{"formula": "the reaction CHCCHC* → 2 CHC* on Cu(111)", "xc": "optB88-vdW//rev-vdW-DF2", "remark": "not checked against measurements", "reaction energy (each species adsorbed separately) [eV]": 0.24}
{"formula": "elementary step IrF6* + AlH2* → IrF5* + AlH2F* on Al/Ir-terminated IrAl(110)", "xc": "RPBE//rev-vdW-DF2", "remark": "this method puts whole depositions too far uphill; the surface itself rearranges; a bond is so stretched that an adsorbate may be little more than its pieces", "reaction energy (each species adsorbed separately) [eV]": -3.73}
{"formula": "the reaction NH* → H* + N* on Si-terminated tetragonal WSi2(112)", "xc": "optB88-vdW//rev-vdW-DF2", "remark": "not checked against measurements", "reaction energy (each species adsorbed separately) [eV]": -0.17}
{"formula": "the reaction Al(CH3CH(CH2)CH3)3Cl* → Al(CH3CH(CH2)CH3)3* + Cl* on Al/Sc-terminated Al3Sc(111)", "xc": "RPBE//rev-vdW-DF2", "remark": "this method puts whole depositions too far uphill", "reaction energy (each species adsorbed separately) [eV]": -0.16}
{"formula": "fluorinated α-Al2O3(0001), with 15.3 F per nm²", "case": "ligand transfer F* + SiCl3(CH3) → Cl* + SiFCl2(CH3), which hands Cl to a top Al atom (originally bonded to 3 O and 3 F), 1.37 nm² cell", "xc": "RPBE//r2SCAN+rVV10", "remark": "not checked against measurements; a surface atom is also pulled from its site", "reaction energy (from the separated reactants to the adsorbed products, before desorption) [eV]": 1.70}
{"formula": "HCN(a) → CH(a) + N(a) on the Si-terminated (112) face of the tetragonal polymorph of MoSi2", "xc": "RPBE//rev-vdW-DF2", "remark": "not checked against measurements; the surface itself rearranges", "reaction energy (each species adsorbed separately) [eV]": -0.85}
{"formula": "oxygen atom transfer from adsorbed RhO(Me-amd) to the Rh(111) surface leaving adsorbed Rh(Me-amd)", "case": "Me-amd: N,N'-dimethylacetamidinate", "xc": "optB88-vdW//rev-vdW-DF2", "remark": "this method puts whole depositions too far uphill", "reaction energy (each species adsorbed separately) [eV]": 0.13}
{"formula": "surface reaction CNH_ads → CN_ads + H_ads on C54-type TiSi2(131) terminated by both Si and Ti atoms (axis convention a < b < c)", "xc": "rev-vdW-DF2", "remark": "not checked against measurements", "reaction energy (each species adsorbed separately) [eV]": 0.02}
{"formula": "a-SiCN:H with 39 at.% H (modeled as Si36N22C28H54)", "case": "reaction Si-N + H2S → Si-SH + H-N of one molecule with one Si-N bond, one typical site, d(Si–N) = 1.81 Å, ∠Si–N–Si = 109° and 123° to this bond, attacked Si coordination 1 H + 1 N + 2 C, leaving N coordination 3 Si", "xc": "rev-vdW-DF2 on r2SCAN+rVV10 geometries", "remark": "the same calculation in r2SCAN+rVV10 missed its lab check on reaction energies; the glass is a bond-switching model; includes a lasting rearrangement of the glass", "reaction energy (from the free gas and the empty glass, negative if favourable) [eV]": 0.33}
{"formula": "CHC(O)CC(C)O(a) → CC(O)CC(C)O(a) + H(a) on the Mo(321) facet", "xc": "RPBE//rev-vdW-DF2", "remark": "not checked against measurements", "reaction energy (each species adsorbed separately) [eV]": 0.03}
{"formula": "H-covered Si(001)-2×1", "case": "reaction SiH3CH3(g) + H* → SiH2CH3* + H2(g) (exchange with a surface group; the two bonds swap partners) at a surface Ge atom next to Si, 2.36 nm² cell", "xc": "HSE06-D3(BJ)//r2SCAN+rVV10 with a ωB97M-V cluster correction", "remark": "not checked against measurements; a state may be no true minimum", "reaction energy (from the separated reactants to the adsorbed products, before desorption) [eV]": -0.34, "desorption energy of the gaseous product [eV]": 0.03}
{"formula": "hydroxylated m-ZrO2(-111) with 4.5 bridging OH/nm²", "case": "reaction [C6H6N]* + Ru(tmm)(CO)3 → [C6H6N]Ru(tmm)(CO)2* + CO (Ru(tmm)(CO)3 = tricarbonyl(trimethylenemethane)ruthenium) at a full inhibitor layer of aniline (bound by aniline + OH* → C6H6N* + H2O; 2.3 per nm²), A = 1.33 nm² per cell", "xc": "optB88-vdW//r2SCAN+rVV10", "remark": "not checked against measurements", "reaction energy (from the separated reactants to the adsorbed products) [eV]": 0.49}
{"formula": "scission of RhCl3* into RhCl2* and Cl* on Si-terminated MnP-type RhSi(011) (cell axes ordered b < a < c)", "xc": "optB88-vdW//rev-vdW-DF2", "remark": "this method puts whole depositions too far uphill", "reaction energy (each species adsorbed separately) [eV]": -0.82}
{"formula": "W(110) (clean surface)", "case": "reaction RuO4 → RuO3* + O*, A = 1.13 nm² per cell", "xc": "r2SCAN+rVV10", "remark": "not checked against measurements; other bonds change too", "reaction energy (from the separated reactants to the adsorbed products) [eV]": -10.44}
{"formula": "fluorinated silica glass (SiOF) at 7 at.% F (simulated as Si36F8O68)", "case": "reaction Si-F + HBr → Si-Br + HF of one molecule with one Si-F bond, single site chosen for low TS energy, bond length: 1.59 Å, attacked Si coordination: 1 F + 3 O, leaving F coordination: 1 Si", "xc": "rev-vdW-DF2 on r2SCAN+rVV10 geometries", "remark": "the same calculation in r2SCAN+rVV10 missed its lab check on reaction energies; the glass is a bond-switching model", "reaction energy (from the free gas and the empty glass, with the by-product removed to the gas, negative if favourable) [eV]": 0.47}
{"formula": "bare GaSb(110) surface", "case": "reaction As (adatom) + Sb (top layer) → As (top layer) + Sb (adatom) (an adatom's exchange into the top layer), A = 1.58 nm² per surface cell", "xc": "r2SCAN+rVV10", "remark": "not checked against measurements", "reaction energy [eV]": -0.12}
{"formula": "the reaction PtO2* → PtO* + O* on Pt(111)", "xc": "r2SCAN+rVV10//rev-vdW-DF2", "remark": "this method puts whole depositions too far uphill", "reaction energy (each species adsorbed separately) [eV]": 0.12}
{"formula": "amorphous SiO2 with 4.1 OH/nm²", "case": "reaction O-[C3H9Si]* + MoF6 → O-MoF5* + [C3H9Si]F at a full inhibitor layer of (dimethylamino)trimethylsilane (bound by SiMe3(NMe2) + H* → SiC3H9* + C2H7N; 2.8 per nm²), less one molecule per cell,, A = 1.45 nm² per cell", "xc": "rev-vdW-DF2//r2SCAN+rVV10", "remark": "not checked against measurements; one patch of a glass that a learned potential made; the slab has a lower form", "reaction energy (from the separated reactants to the adsorbed products) [eV]": -0.25}
{"formula": "the reaction SiH4* + Cl* → SiH3* + HCl* on Ni/Si-terminated NiSi(111)", "xc": "optB88-vdW//rev-vdW-DF2", "remark": "not checked against measurements", "reaction energy (each species adsorbed separately) [eV]": 0.73}
{"formula": "the reaction SiHBr2* → SiBr2* + H* on Si-terminated TiSi(210) (axes b < c < a)", "xc": "r2SCAN+rVV10//rev-vdW-DF2", "remark": "not checked against measurements", "reaction energy (each species adsorbed separately) [eV]": 0.14}
{"formula": "conversion of surface-bound cyclo[C(C(C)(CH3))CHCC(CH2)CHCH] to cyclo[C(C(C)(CH3))CCC(CH2)CHCH] by O adatoms, with OH* as co-product, on Ru(0001)", "xc": "optB88-vdW//rev-vdW-DF2", "remark": "not checked against measurements", "reaction energy (each species adsorbed separately) [eV]": 0.87}
{"formula": "silicon (100)-(2×1) with a single hydrogen on each dimer atom", "case": "etch step (*Ge)2(*GeH)SiH + F2(g) → (*Ge)2SiHF + *GeHF (F2 breaking the Si-Ge dimer bond; Ge in place of three of the site's Si neighbours), surface area of 1.18 nm² per cell", "xc": "RPBE//r2SCAN+rVV10", "remark": "not checked against measurements", "reaction energy (from the separated reactants to the product) [eV]": -6.16, "reaction energy (from the separated reactants to the product, at the best site found) [eV]": -6.28}
{"formula": "amorphous Ta2O5 with 4.7 OH per nm²", "case": "reaction O-H* + RuO4 → O-RuO3(OH)*, 1.27 nm² cell", "xc": "r2SCAN+rVV10", "remark": "not checked against measurements; one patch of a glass that a learned potential made; the slab has a lower form", "reaction energy (from the separated reactants to the adsorbed products) [eV]": 0.32}
{"formula": "amorphous Si3N4 with 4.3 NH2 and 4.3 NH per nm²", "case": "reaction N-[C4H8O]* + RuCp2 → N-Ru(C5H5)* + [C4H8O]C5H5* (RuCp2 = bis(cyclopentadienyl)ruthenium) at a full inhibitor layer of butanal (bound by butanal → C4H8O*; 0.9 per nm²), 1.16 nm² cell", "xc": "optB88-vdW//r2SCAN+rVV10", "remark": "not checked against measurements; its edge-sharing tetrahedra may be unusually reactive; one patch of a glass that a learned potential made; the slab has a lower form", "reaction energy (from the separated reactants to the adsorbed products) [eV]": 1.42}
{"formula": "oxygen atom transfer from adsorbed NiO(Me-amd) to the Ni(111) surface leaving adsorbed Ni(Me-amd)", "case": "Me-amd: N,N'-dimethylacetamidinate", "xc": "optB88-vdW//rev-vdW-DF2", "remark": "this method puts whole depositions too far uphill", "reaction energy (each species adsorbed separately) [eV]": 0.22}
{"formula": "organosilicate glass (SiCOH) with CH3/Si = 1 (Si22C22O33H66 model)", "case": "reaction Si-CH3 + HF → Si-F + CH4 of one molecule with one Si-CH3 bond, attack on Si bonded to 3 O and 1 C, cleaving one 1.85 Å bond to C that carries 3 H and 1 Si, at 110°, 110° and 113° to that bond, site chosen for low product energy", "xc": "rev-vdW-DF2 on r2SCAN+rVV10 geometries", "remark": "the same calculation in r2SCAN+rVV10 missed its lab check on reaction energies; the glass is a bond-switching model", "reaction energy (from the free gas and the empty glass, with the by-product removed to the gas, negative if favourable) [eV]": -1.60}
{"formula": "Ir–ligand bond scission in Ir(CH3C(O)CC(CH3)O)(acac)* yielding Ir(acac)* + CH3C(O)CC(CH3)O* on Ir(211)", "case": "acac: acetylacetonate", "xc": "optB88-vdW//rev-vdW-DF2", "remark": "this method puts whole depositions too far uphill", "reaction energy (each species adsorbed separately) [eV]": -0.21}
{"formula": "SiCl3N(C(CH3)(NCH3))(CH3)* → Me-amd* + SiCl3* on Si-terminated IrSi(011) (b < a < c)", "case": "Me-amd: N,N'-dimethylacetamidinate", "xc": "r2SCAN+rVV10//rev-vdW-DF2", "remark": "not checked against measurements; a lower, chelated state may have been missed", "reaction energy (each species adsorbed separately) [eV]": -1.71}
{"formula": "amorphous InGaZnO4 with 6.9 OH/nm²", "case": "reaction [C4H9S]* + MoO2Cl2 → Cl* + [C4H9S]MoO2Cl at a full inhibitor layer of butanethiol (bound by BuSH + OH* → C4H9S* + H2O; 5.2 per nm²), A = 1.16 nm² per cell", "xc": "optB88-vdW//r2SCAN+rVV10", "remark": "not checked against measurements; one patch of a glass that a learned potential made; the slab has a lower form", "reaction energy (from the separated reactants to the adsorbed products) [eV]": -0.68, "reaction energy (from the separated reactants to the separated products) [eV]": 0.37}
{"formula": "adsorbate-free, TiO2-terminated (001) slab of tetragonal SrTiO3", "case": "etch step *OH + *OH → *O + H2O(g) (H2O forming from OH and a neighbouring OH; once the site has reacted with 2 HF), surface area of 1.21 nm² per cell", "xc": "r2SCAN+rVV10", "remark": "not checked against measurements; the initial surface may have a lower form", "reaction energy (to the separated products) [eV]": 1.33, "reaction energy (to the adsorbed products, before desorption) [eV]": 0.79}
{"formula": "a-MoO3 surface (4.1 OH nm⁻²) representing the native oxide of molybdenum", "case": "reaction Ru(dmpd)2 → Ru(dmpd)* + dmpd* (Ru(dmpd)2 = bis(2,4-dimethylpentadienyl)ruthenium), A = 1.46 nm² per cell", "xc": "HSE06-D3(BJ)//r2SCAN+rVV10", "remark": "not checked against measurements; one patch of a glass that a learned potential made", "reaction energy (from the separated reactants to the adsorbed products, with the surface annealed) [eV]": -0.03}
{"formula": "Si(001)-(2×1) with all other surface sites capped by H", "case": "reaction Si2H6(g) → SiH3* + SiH3* (dissociative adsorption; SiH3 goes to the Sb atom and SiH3 to the Si atom) at the two atoms of one dimer (bare Si and bare Sb), A = 2.36 nm² per surface cell", "xc": "rev-vdW-DF2//r2SCAN+rVV10", "remark": "not checked against measurements; other bonds change too; the surface rearranged as it relaxed", "reaction energy (from the separated reactants to the product) [eV]": -0.39}